Calculated properties

At the optB88-vdW//rev-vdW-DF2 level, CCCC adsorbed on Ir(211) (remark: the same calculation in rev-vdW-DF2 missed its lab check) shows a formation energy with CH4(g) and H2(g) as reference states of 6.24 eV.
According to r2SCAN+rVV10//rev-vdW-DF2, Ir(CH2CHCH2)(CO) adsorbed on IrAl(110) exposing both Al and Ir atoms (remark: the same calculation in rev-vdW-DF2 missed its lab check) has a ΔE_form (ref. Ir(s), CH4(g), H2O(g), H2(g)) of 3.98 eV.
According to r2SCAN+rVV10//rev-vdW-DF2, Ni(tmeda)(C2H5)Cl adsorbed on Al/Ni-terminated NiAl(110) (tmeda: tetramethylethylenediamine) (remark: the same calculation in rev-vdW-DF2 missed its lab check) has a formation energy relative to Ni(s), CH4(g), NH3(g), HCl(g) and H2(g) of 6.50 eV.
According to r2SCAN+rVV10//rev-vdW-DF2, Al(CH3CH(CH2)CH3) adsorbed on Al/Rh-terminated RhAl(110) (remark: the same calculation in rev-vdW-DF2 missed its lab check) has a formation energy, ΔE_form, using solid Al, CH4 gas and H2 gas as references of 1.05 eV.
At the r2SCAN+rVV10//rev-vdW-DF2 level, Mo(N(CH3)2)2 adsorbed on Mo(110) (remark: the same calculation in rev-vdW-DF2 missed its lab check) shows a ΔE_form (ref. Mo(s), CH4(g), NH3(g), H2(g)) of 2.07 eV.
According to r2SCAN+rVV10//rev-vdW-DF2, ring-C6 adsorbed on Al-terminated θ-CuAl2(001) (ring-C6: a ring of bare carbon atoms) (remark: the same calculation in rev-vdW-DF2 missed its lab check; the surface itself rearranges) has a formation energy with CH4(g) and H2(g) as reference states of 12.78 eV.
According to RPBE//rev-vdW-DF2, CH2CC on Cu(111) (remark: the same calculation in rev-vdW-DF2 missed its lab check) has a formation energy with CH4(g) and H2(g) as reference states of 6.01 eV.
At the rev-vdW-DF2 level, TaBr adsorbed on the nitrogen-terminated (10-11) face of epsilon-phase TaN (remark: this method missed its lab check) shows a formation energy, ΔE_form, using solid Ta, HBr gas and H2 gas as references of -1.42 eV.